Simulation summary

wurtsalt ZnZrN$_{2}$, neutral nitrogen monovacancy (VN) | r2SCAN with the RPA's correction | energy of a vacancy of N with the RPA's correction: 3.34 eV
Ta5Si3N (P63/mcm), neutral N vacancy | r2SCAN with the RPA's correction | energy of a vacancy of N with the RPA's correction: 1.69 eV
WC-type NbN, neutral nitrogen monovacancy (VN) | r2SCAN with the RPA's correction | energy of a vacancy of N with the RPA's correction: 4.50 eV
ordered Hf$_{0.25}$Ti$_{0.75}$N (Cmmm), neutral nitrogen monovacancy (VN) | r2SCAN with the RPA's correction | energy of a vacancy of N with the RPA's correction: 2.87 eV
antiperovskite Co$_{3}$InN, neutral nitrogen monovacancy (VN) | r2SCAN with the RPA's correction | energy of a vacancy of N with the RPA's correction: 0.33 eV
Zr$_{3}$NbN$_{2}$ (Cmcm), neutral nitrogen monovacancy (VN) | r2SCAN with the RPA's correction | energy of a vacancy of N with the RPA's correction: 3.61 eV
YZr$_{2}$N$_{2}$ (Immm), neutral nitrogen monovacancy (VN) | r2SCAN with the RPA's correction | energy of a vacancy of N with the RPA's correction: 4.21 eV